According to r2SCAN+rVV10, the reaction O-GaMe2* + H2O → O-GaMe(OH)* + CH4 (co-reactant's ligand exchange; following O-H* + GaMe3 → O-GaMe2* + CH4; the grafted Ga is bonded to one O and one OH of the surface) on hydroxylated wurtzite ZnO(0001) surface with a bridging OH density of 5.6 nm⁻² (surface supercell of 1.08 nm²) (remark: the polar slab has an unscreened field) has a Ga–O distance for the bond formed in the reaction, in the product of 1.90 Å and a H–O distance for the bond formed in the reaction, in the product of 0.98 Å.
According to r2SCAN+rVV10, a substrate-free ZrO$_{2}$ film with a thickness of 6 cation layers, cut parallel to the (101) plane of the polar Pca21 crystal (polarization along the c axis, (1×2) surface cell, 1 O²⁻ added to the positive side and 1 removed from the negative side per 74 Å²) (remark: not checked against measurements) has an interlayer relaxation between cation layers 1 and 2 relative to the bulk (numbered from the positive polar surface) of -20.0 %, an interlayer relaxation between cation layers 2 and 3 relative to the bulk (numbered from the positive polar surface) of 7.3 %, an interlayer relaxation between cation layers 3 and 4 relative to the bulk (numbered from the positive polar surface) of -2.2 %, an interlayer relaxation between cation layers 4 and 5 relative to the bulk (numbered from the positive polar surface) of 3.2 % and an interlayer relaxation between cation layers 5 and 6 relative to the bulk (numbered from the positive polar surface) of -8.1 %.
According to r2SCAN-D4//ωB97X-D3(BJ), the gas-phase DEA reaction HOF + e⁻ → OH + F⁻ (remark: not checked against measurements) has a minimum energy thermochemically required for the reaction at 0 K of -1.29 eV.
According to B3LYP-D4/C-PCM, the second intermediate in the aqueous cleavage of the Ge-O bond of Ge(OH)3-OGeH3 (a cluster model of GeO2) by water (3 further explicit waters, in pure water, associative path; at this point: adduct) has a length of the Ge–O bond to the leaving group of 1.838 Å.
At the a mean-field microkinetic model on rev-vdW-DF2 (worse than guessing on published processes) level, ABC-type thermal ALD of Mo on Mo(110) (A = Mo(CH$_{2}$CHCH$_{2}$)$_{4}$, B = O$_{2}$, C = NH$_{3}$) (doses: 10 Pa for 2 s then 100 Pa for 10 s then 100 Pa for 10 s, with 5 s purges) (remark: this model missed its lab check; the precursor already loosens a ligand as it lands; the model has no sink for the precursor's carbon, so any that stays limits growth; saturation is unsure, as dense layers rebuild the surface; no growth of Mo, with solid MoO2 favoured; that may be false, as this functional puts deposition too far uphill) shows a net number of Mo atoms deposited per unit area per cycle at 100 °C of 0.00 atoms/nm², a net number of Mo atoms deposited per unit area per cycle at 200 °C of 0.00 atoms/nm² and a net number of Mo atoms deposited per unit area per cycle at 300 °C of 0.00 atoms/nm².
According to HISS, O-vacancy defect in an a-In-Zn-O film composition of In:Zn = 5:1 (atomic) (realization no. 3 of the 174-atom cell) (remark: a learned potential made the glass; not checked against measurements; corrected for the glass's own relaxation) has a minimax barrier for long-range diffusion starting at the lowest-energy site, charge state +2 of 1.63 eV.
According to PBEsol, a perovskite SrTiO$_{3}$ supercell of 8 formula units with 1 Ti replaced by Ca and 1 O removed (zero-stress geometry in P1, lowest-energy atomic arrangement found, axes chosen so that a$_{pc}$ ≤ b$_{pc}$ ≤ c$_{pc}$) (remark: the same calculation in r2SCAN+rVV10 missed its lab check; the cell is polar, so this may be a frozen ferroelectric's response; omits the quantum motion that keeps real SrTiO3 non-polar) has a soft-mode wavenumber along a of 122 1/cm, a soft-mode frequency (E ∥ b) of 38 1/cm, a frequency of the soft mode polarized along c of 139 1/cm, a fractional soft-mode contribution to ε$_{ion}$ along a of 0.10, a relative contribution of the soft mode to the lattice dielectric constant along b of 0.22 and a ratio of the soft-mode dielectric strength to the ionic permittivity along c of 0.10.
At the rev-vdW-DF2 level, CH$_{3}$C(N)NC(CH)O(ads) on Cu(111) (remark: this method missed its lab check) shows a reaction energy of formation from gaseous CH$_{4}$, H$_{2}$O, NH$_{3}$ and H$_{2}$ of 6.97 eV.
According to ωB97M-V/SMD//B3LYP-D4 with no outer waters, aqueous [Ga(C2H3N3)(OH)(H2O)4]²⁺ (octahedral, singlet, ligand bound by 1 ring N, protonated at ring N; ligand, in any protonation state: 1,2,4-triazole) has a Ga IAO atomic charge of 1.33 e, an intrinsic atomic orbital charge on the 1,2,4-triazole ligand of 0.37 e, a hydroxo ligand charge q(OH) from IAO population analysis of -0.55 e, a mean IAO charge of the aqua ligands of 0.21 e and a charge of the most positive hydrogen atom in the intrinsic atomic orbital basis of 0.448 e.
According to ωB97X-D3(BJ), the transition state of the gas-phase reaction HN(CH3)2 + SiH(OSiH3)3 → H2 + Si(OSiH3)3(N(CH3)2) (singlet path; second reactant: a molecular model of a hydride; surface modeled: silica) has a breaking hydrogen–nitrogen bond distance of 1.13 Å, a Mayer bond order for the H-N bond being cleaved of 0.59, a breaking silicon–hydrogen bond distance of 2.27 Å, a Mayer bond order for the Si-H bond being cleaved of 0.22, a H–H bond-forming distance of 1.28 Å and a Mayer BO (H-H, forming) of 0.42.
According to r2SCAN+rVV10, the reaction O-H* + MoO2Cl2 → O-MoO2Cl* + HCl at a full inhibitor layer of CF3C2H4SH (bound by CF3C2H4SH + OH* → C3H4SF3* + H2O; 2.7 per nm²), less one molecule per cell, on non-crystalline Al$_{2}$O$_{3}$ with 7.2 surface OH groups per square nanometer (supercell area of 1.11 nm²) (remark: not checked against measurements; one patch of a glass that a learned potential made; the slab has a lower form) has a reaction energy before product desorption, relative to the separated reactants of -0.82 eV and an overall reaction energy, separated reactants to separated products of -0.50 eV.
According to scalar-relativistic Hartree-Fock, the isolated neutral As–Zr diatomic system (lowest electronic state found, head-on collision, vs. center-of-mass energy) (remark: not checked against measurements) has a distance of closest approach at 1 eV of 2.043 Å, a distance of closest approach at 3 eV of 1.906 Å, a distance of closest approach at 10 eV of 1.679 Å, a distance of closest approach at 30 eV of 1.421 Å, a distance of closest approach at 100 eV of 1.122 Å and a distance of closest approach at 300 eV of 0.857 Å.
According to RPBE on rescaled rev-vdW-DF2 geometries, Sc-terminated ScSi(010) with one Si atom 0.4 Å below the surface replaced by Ti (axes c < a < b) (remark: the same calculation in rev-vdW-DF2 missed its lab check on pure metals; magnetic, but relaxed without spin; reference state: run without spin, though it may be magnetic) has a ΔE$_{seg}$ (this site minus the equivalent site at 5.4 Å depth) of -0.26 eV.
At the r2SCAN + Boltzmann transport with a constant mean free path level, B2 LuZn (Pm-3m) (r2SCAN structure) (remark: this method missed its lab check; the mean Hall coefficient's sign depends on the scattering that is assumed) shows an ordinary R$_{H}$ (295 K, B → 0) of 1.17 ×10⁻¹⁰ m³/C.
According to PBEsol ΔSCF on r2SCAN+rVV10 geometries, a C atom (in a molecule with no bond to the surface; bonded to H, 2 C and Hf; one of 8 alike) of intact adsorbed Hf(MeCp)2Me(OMe) on amorphous SiO2 with 4.1 OH per nm² (coverage 0.69 per nm²) (remark: not checked against measurements; one small patch, and a learned potential made the glass; the surface is metastable, as it has a lower form) has a core-level C 1s binding-energy shift (relative to C bonded to H, 2 C and Hf in gaseous Hf(MeCp)2Me(OMe), 1.41, 1.42 and 2.52 Å from its heavy neighbours) of 0.11 eV.
According to r2SCAN, a Pd self-interstitial in PdSi (Pnma) (remark: not checked against measurements) has an activation volume of migration along the c axis of -0.6 Å³, a ν* (Vineyard), ∥ c of 34 THz and a modulus of the saddle-point imaginary phonon frequency for c-axis migration of 1.9 THz.
According to a collision-limit estimate on r2SCAN-D4//PBE0-D3(BJ), the gas-phase reaction Cu(NEtMe) → Cu + NEtMe (remark: not checked against measurements) has a log10 of the upper limit to the high-pressure-limit rate constant (s⁻¹) at 200 °C of -4.8, a log10 of the upper limit to the high-pressure-limit rate constant (s⁻¹) at 300 °C of -1.2 and a log10 of the upper limit to the high-pressure-limit rate constant (s⁻¹) at 400 °C of 1.4.
At the r2SCAN level, an O atom (bonded to 1 In, 1 Ga and 1 Zn; 3.48 Å from the defect) at interstitial H (charge +1; as a hydroxyl; nearest metals Zn at 2.3 Å, In at 2.5 Å, In at 2.6 Å, Ga at 2.8 Å and Zn at 3.0 Å) in non-crystalline InGaZnO$_{4}$ (remark: not checked against measurements; a learned potential made the glass; without the cell's charged background, about 0.2 eV higher per unit of positive charge; with the core hole its sign may differ) shows a ΔE$_{B}$(O 1s, initial state) with respect to the pristine-film O average of 0.03 eV and an initial-state ΔBE(O 1s) vs. the same atom without the defect of 0.04 eV.
According to HSE06 on r2SCAN geometries, Bi-substituted 4H-SiC (P63mc, 6.25% of C atoms replaced, dopant density 3.0×10²¹ cm⁻³) (periodic neutral impurity centers of 3m symmetry, hexagonal site with a first shell of 4 Si, pristine r2SCAN lattice vectors, non-SOC calculation) (remark: not checked against measurements; another form is close in energy, and other methods may prefer it; the valence band edge is ill-defined) has a calculated mean energy of the second-lowest minority-spin Bi p level in the gap (above the valence band edge) of 2.17 eV, a calculated bottom of the second-lowest minority-spin Bi p level in the gap (above the valence band edge) of 2.15 eV, a calculated top of the second-lowest minority-spin Bi p level in the gap (above the valence band edge) of 2.21 eV, a filling of the second-lowest minority-spin Bi p level in the gap of 31 % and a share on Bi of the second-lowest minority-spin Bi p level in the gap of 42 %.
At the binary-encounter-Bethe (BEB) theory on Hartree-Fock orbitals with an ωB97M-V threshold level, gaseous SrS (name: strontium monosulfide) (remark: not checked against measurements) shows a total electron impact ionisation cross-section at 8 eV of 2.37 Å², a total electron impact ionisation cross-section at 10 eV of 5.41 Å², a total electron impact ionisation cross-section at 12 eV of 7.77 Å², a total electron impact ionisation cross-section at 15 eV of 10.2 Å², a total electron impact ionisation cross-section at 20 eV of 12.5 Å² and a total electron impact ionisation cross-section at 30 eV of 14.3 Å².
At the CCSD(T)//ωB97X-D3(BJ) level, the gas-phase dissociative ionization e⁻ + AlMe2Et → AlMe2 + C2H5⁺ + 2 e⁻ (remark: not checked against measurements) shows a minimum energy thermochemically required for the reaction at 0 K of 11.39 eV.
According to collision-limit rate theory on CCSD(T)//ωB97X-D3(BJ), the exchange reaction TiBr$_{4}$(g) + Al(CH$_{3}$)$_{2}$Cl(g) → TiBr$_{3}$Cl(g) + Al(CH$_{3}$)$_{2}$Br(g) (remark: not checked against measurements; no saddle was found, and the real rate may be far lower) has a log10 of an upper limit on the rate constant (cm³ molecule⁻¹ s⁻¹) at 100 °C in the high-pressure limit of -9.8, a log10 of an upper limit on the rate constant (cm³ molecule⁻¹ s⁻¹) at 200 °C in the high-pressure limit of -9.7, a log10 of an upper limit on the rate constant (cm³ molecule⁻¹ s⁻¹) at 300 °C in the high-pressure limit of -9.7 and a log10 of an upper limit on the rate constant (cm³ molecule⁻¹ s⁻¹) at 400 °C in the high-pressure limit of -9.6.
According to r2SCAN+rVV10//rev-vdW-DF2, the reaction cyclo[C(CHC)CHCHCHCH]* → CHCHCHC(CH)CHC* on Ru(0001) precovered with 3.9 O per nm² (1.02 nm² cell) (remark: the same calculation in rev-vdW-DF2 missed its lab check on clean surfaces' barriers) has a ΔE$_{TS}$ relative to the clean surface (gas-phase reference for both) of 0.99 eV.
According to r2SCAN-D4//ωB97X-D3(BJ), the reaction RuF6(g) → RuF5(g) + F(g) (remark: not checked against measurements) has a BDE(0 K) of 2.40 eV.